RPBE predicts that an individual tantalum atom adsorbed on the (111) surface of gold under an equibiaxial compressive strain of 1.5% (remark: the same calculation in r2SCAN+rVV10 missed its lab check on metal adatoms; a lower site may have been missed; the adatom is metastable, as it's lower once it enters or rearranges the surface) has an E_ads (vs. isolated atom, negative = bound) of -3.703 eV. RPBE on r2SCAN geometries predicts that the recoil ejection of H2O from the surface of bare amorphous InGaZnO4 plus 6.0 HCl/nm² (whole H2O group kicked along the outward surface normal, 1 O–Ga bond to the surface, group's O atom 1.87 Å below the topmost atom, 1.16 nm² cell, 0 K) (remark: not checked against measurements; a learned potential made the glass) has an E_removal (neutral H2O to infinite separation, unrelaxed) of 1.87 eV. PBEsol ΔSCF on r2SCAN+rVV10 geometries predicts that a Co atom (bonded to H, 5 C and Co) of intact adsorbed dicobalt hexacarbonyl tert-butylacetylene on p(2×2)-O/Ir(111) (0.25 ML, fcc hollow) (θ = 0.98 nm⁻²) (remark: not checked against measurements; at best metastable, as a reacted form is lower; less sure for a transition metal in a compound) has a core-level Co 2p3/2 binding-energy shift (relative to Co bonded to 5 C and Co in gaseous CCTBA, after adding the adsorbate-free surface's work function) of -1.26 eV. B2GP-PLYP-D3(BJ)//ωB97X-D3(BJ) predicts that the gas-phase ion-pair formation e⁻ + AsH2(NMe2) → AsH2⁻ + NMe2⁺ (rearranged) + e⁻ (remark: not checked against measurements) has a 0 K thermochemical threshold energy of 6.89 eV. HSE06 ΔSCF on r2SCAN geometries gives an O atom (neighbours Ga at 1.84 Å (which has 4 O), Ga at 1.89 Å (4 O), Ga at 2.15 Å (3 O); 3.27 Å from the defect) at an O vacancy holding one H (charge -1; as H on metal; the missing O was bonded to 1 In and 2 Ga; nearest metals In at 1.7 Å, Ga at 1.9 Å, Ga at 1.9 Å, Ga at 3.2 Å and Ga at 3.6 Å) in non-crystalline In–Ga–Zn oxide with [In]:[Ga]:[Zn] = 1:4:1 (remark: not checked against measurements; a learned potential made the glass; metals trap two of the electrons, and in HSE06 such forms are almost never as stable as charge +1; without the cell's charged background, about 0.2 eV higher per unit of positive charge) an O 1s core-level shift (CLS) from the mean O binding energy in the pristine film of 0.01 eV. r2SCAN meta-GGA predicts that a vacant O site paired with P incorporated on the Si sublattice in hafnon (hafnium silicate) (in the q = +1 charge state) has an atoms-in-molecules (AIM) charge of one oxygen atom 4.7 Å from the defect's center of -1.46 e. r2SCAN+rVV10 predicts that layered hexagonal GaN co-doped with 8.33 cat% Zn and 8.33 cat% Si, held flat (in-plane lattice fixed to that of wurtzite (0001) at +2% biaxial strain, one Ga40Zn4Si4N48 special quasirandom structure) (remark: not checked against measurements) has a cell length a of 3.225 Å and a c-axis lattice parameter of 4.815 Å. ωB97M-V/C-PCM//B3LYP-D4 gives the solution-phase Si-Si bond oxidation of SiF3-SiH3 (Si cluster model, oxidizer: H2SO5, solvent: water) (extra explicit H2O: 3, etchant: 1 M and preassociated, oxidation: multistep) (remark: this method missed its lab check) a Gibbs free energy barrier at 25 °C (largest rise from the reactants or any preceding minimum) of 88.7 kJ mol⁻¹ and a log10 of the reaction rate per bond in 1/s from the Eyring equation at 25 °C with the preassociated etchant complex at 1 M of -2.7. r2SCAN-D4//ωB97X-D3(BJ) gives the reactant complex (RC) for the insertion reaction PtCl2(CO)2 + SiHCl → Pt(SiHCl2)Cl(CO)2 in the gas phase (spin-zero state) (remark: not checked against measurements) an enthalpy change from the free reactants at 298 K of -62.7 kJ mol⁻¹. RPBE on rescaled r2SCAN geometries predicts that F bound to the N vacancy in molybdenum mononitride (space group #62) (remark: not checked against measurements) has a log10 of the vacancy concentration per host atom required to trap 50% of the F at 100 °C of -45.7, a log10 of the vacancy concentration per host atom required to trap 50% of the F at 400 °C of -25.7 and a log10 of the vacancy concentration per host atom required to trap 50% of the F at 800 °C of -16.5. harmonic transition-state theory on optB88-vdW//rev-vdW-DF2 predicts that the reaction Ru(Me-amd)2(CO)2* → Ru(Me-amd)(CO)2* + Me-amd* on Al-terminated RuAl(100) precovered with 1.9 Me-amd per nm² (1.61 nm² cell, Me-amd: N,N'-dimethylacetamidinate) (remark: the same calculation in rev-vdW-DF2 missed its lab check on clean surfaces' barriers; any barrier to entering the layer is left out; DFT didn't follow the whole path; may be too fast, as any rise to the separated fragments isn't counted) has a log10 of the reactive sticking probability at 300 °C, assuming no blocking by the layer of 0.0. r2SCAN ΔSCF on r2SCAN+rVV10 geometries gives a Mo atom (in Cl3Mo; bonded to 3 Cl, and to 4 Cu of the surface) of the adsorbed product of the step MoCl4* → MoCl3* + Cl* (earlier: MoCl5 dissociates at its bond to Cl) on uncovered (111) face of copper (θ = 1.14 nm⁻²) (remark: not checked against measurements; the product may have lower forms; about the mean of a spin-split line; less sure for a transition metal in a compound) a Mo 3d5/2 core-level shift vs. Mo bonded to 6 C in gaseous molybdenum hexacarbonyl (adsorbate-free surface work function added) of -2.11 eV, an initial-state part of the Mo 3d5/2 shift (relative to Mo bonded to 6 C in gaseous hexacarbonylmolybdenum, after adding the adsorbate-free surface's work function) of 1.05 eV and a final-state (screening) part of the Mo 3d5/2 shift (relative to Mo bonded to 6 C in gaseous hexacarbonylmolybdenum, after adding the adsorbate-free surface's work function) of -3.16 eV. r2SCAN meta-GGA gives an In atom (with a share of the trapped electrons; neighbours O at 2.08, 2.10, 2.17 and 2.27 Å; nearest metal In at 2.77 Å; 3.09 Å from the defect) at interstitial H (charge -1; as a hydroxyl; nearest metals Zn at 2.4 Å, Zn at 2.5 Å, In at 2.7 Å, In at 2.8 Å and In at 3.0 Å) in amorphous ternary oxide containing indium and zinc in a mole ratio of 2 to 1 (remark: a learned potential made the glass; metals trap two of the electrons, and in HSE06 such forms are almost never as stable as charge +1; includes a lasting rearrangement of the glass) an additional s electron count in the atom's sphere compared with its defect-free value of 0.07. r2SCAN+rVV10 predicts that an O vacancy near the interface of amorphous HfO2 on monolayer WSe2 (2.5 Å into the amorphous HfO2 from interface 1, total charge 0, reaction: the O vacancy + H2 → 2 H on its cations) (remark: one path at one site in one model; the H2 is bound to the site; the reactants have a lower arrangement; only H's modes are counted; not checked against measurements) has a forward-barrier shift from zero-point motion with hydrogen of -0.054 eV, a zero-point energy of the transition state minus that of the reactant state, with deuterium of -0.039 eV, a zero-point shift of the backward barrier, protium of -0.027 eV, a zero-point vibrational energy correction to the reverse activation barrier, deuterium isotope of -0.019 eV, a ΔE_ZPE (reaction, H) of -0.027 eV and a ΔE_ZPE (reaction, D) of -0.019 eV. r2SCAN+rVV10 gives the etch step (*C)2CH2 + H(g) → (*C)CH3 + *C• (H• breaking the C-C back bond; once the site has reacted with 1 H2) on H-saturated diamond(100)-(2×1) dimer rows, one H per dimer atom (surface area of 1.01 nm² per cell) a Bader charge of the reacting H atom at the transition state of -0.07 e. r2SCAN meta-GGA gives an In atom (bonded to 4 O; 3.66 Å from the defect) at an O vacancy with one H 2.5 Å away (charge -1; as H on metal; the missing O was bonded to 1 In and 3 Zn; the metals nearest to the vacant site are Zn at 1.5 Å, Zn at 1.7 Å, In at 2.1 Å, Zn at 2.1 Å and Zn at 3.1 Å) in amorphous In-Zn oxide (In:Zn = 1:3) (remark: not checked against measurements; a learned potential made the glass; it may ionize in a larger cell; metals trap two of the electrons, and in HSE06 such forms are almost never as stable as charge +1; without the cell's charged background, about 0.2 eV higher per unit of positive charge; with the core hole its sign may differ) an initial-state indium 1s core-electron binding energy minus its mean value in the film without defects of 0.30 eV and a ΔEB(In 1s, initial state) with respect to the same site in the defect-free cell of 0.09 eV. r2SCAN meta-GGA predicts that zirconium carbide (space group #225) ((111)[11-2] shear loading, all other σij = 0) (remark: past the first instability in r2SCAN) has a separation of the zirconium–carbon neighbours most extended by the load when sheared to 38.5% strain of 2.690 Å, a separation of the zirconium–carbon neighbours most extended by the load when sheared to 42% strain of 2.731 Å, a separation of the zirconium–carbon neighbours most extended by the load when sheared to 45.5% strain of 2.773 Å, a separation of the zirconium–carbon neighbours most extended by the load when sheared to 49% strain of 2.817 Å and a separation of the zirconium–carbon neighbours most extended by the load when sheared to 52.5% strain of 2.861 Å. r2SCAN molecular dynamics predicts that one impact of a neutral 25 eV Ne atom on monolayer MoS2 (0° off-normal, 0 K slab, initial line of flight 1.44 and 1.89 Å from two S atoms of the top layer, depth z positive into the slab from the outermost host atom) (remark: one trajectory, not a mean) has a projectile depth in the 24.5 fs snapshot of 0.27 Å, a projectile depth in the 31.2 fs snapshot of 0.87 Å, a projectile depth in the 49.7 fs snapshot of 2.07 Å, a projectile depth in the 95 fs snapshot of 3.35 Å, a projectile depth in the 144.7 fs snapshot of 5.31 Å and a projectile depth in the 169.7 fs snapshot of 6.61 Å. LAK on r2SCAN geometries gives a Zn atom (bonded to 4 O; 2.92 Å from the defect) at interstitial H (charge -1; as a hydroxyl; nearest metals Zn at 2.5 Å, Zn at 2.6 Å, Zn at 2.7 Å, Zn at 2.8 Å and Zn at 2.9 Å) in amorphous Ga-Zn oxide (Ga:Zn = 1:5) (remark: such values missed their lab check; a learned potential made the glass; metals trap two of the electrons, and in HSE06 such forms are almost never as stable as charge +1; includes a lasting rearrangement of the glass) a ⁶⁷Zn quadrupolar coupling constant C_Q of 16.3 MHz. RPBE//rev-vdW-DF2 gives the reaction HCHO* → HCO* + H* on Ru(0001) precovered with 2.5 acac per nm² (1.59 nm² cell, acac: acetylacetonate) an intrinsic activation energy of the surface step, from the adsorbed reactant of 0.40 eV. DD-r2SCAN gives Zn incorporated on the Ga sublattice paired with Ti incorporated on the Ga sublattice in β-gallium(III) oxide (energetically preferred configuration in each charge state) (remark: its two charges lie on unlike sites or axes; not checked against measurements) a (-/0) thermodynamic transition level above the valence band edge of 4.65 eV, a rate of change with pressure of ET − EV for the (0/-1) level of 11 meV/GPa and a pressure coefficient of the (0/-1) transition level relative to the conduction band, as depth below the CBM of 34 meV/GPa. PBEsol on rescaled r2SCAN geometries predicts that brittle cleavage parallel to the (310) crystallographic plane of silicon (space group #227) (cleaved along a stepped path, lateral cell parameters 10.18 Å, 10.18 Å and 115°) (remark: not checked against measurements; may be of another magnetic state) has a relaxed W_sep (two-surface total, lowest-energy r2SCAN geometry found) of 2.99 J m⁻². r2SCAN+rVV10 predicts that a surface W atom (bonded to O and 10 W, and to O and Ru of the adsorbate; 1.2 Å below the adsorbate-free surface's top heavy atom) beside reacted RuO4 (split into O2Ru (on W) and 2 × O (on W)) on O-covered W(110) (0.50 ML, threefold sites, 2×1) (θ = 0.88 nm⁻²) (remark: other products may be lower) has a d(W–O) of 2.08 Å, a lower end of the W–W bond-length range of 2.61 Å, a longest W-W bond distance of 3.57 Å, a tungsten–oxygen bond distance to the adsorbate of 2.08 Å and a tungsten–ruthenium bond distance to the adsorbate of 2.36 Å. r2SCAN+rVV10 gives the reaction Si-CH3 + HBr → Si-Br + CH4 of one molecule with one Si-CH3 bond in organosilicate glass (SiCOH) with one methyl group to three Si (modelled as Si30C10O55H30) (at one 1.84 Å bond picked for a low transition state, with the attacked Si bonded to 3 O and 1 C, and the leaving C to 3 H and 1 Si at angles of 111°, 111° and 111° to the bond, at the transition state) (remark: the glass is a bond-switching model) a net Bader charge of the silicon atom under attack of 3.17 e, a net atomic charge of the leaving C from Bader analysis of -0.28 e, a Bader effective charge of the Br atom originating from the molecule of -0.70 e and a q_Bader(transferred H) of -0.05 e.